Calculated properties

| Compound | Method | Result |
|---|---|---|
| cubic calcium oxide (100) on CdSb-type zinc monoarsenide (100) | r2SCAN+rVV10 | work of separation 0.384 J m⁻²; shortest film–substrate distance 2.90 angstrom; interface dipole potential step ΔV -0.702 eV |
| rhombohedral CuRhO2 (11-20) on cubic carbon (111), fit 2 | r2SCAN+rVV10 | shortest film–substrate distance 1.37 angstrom |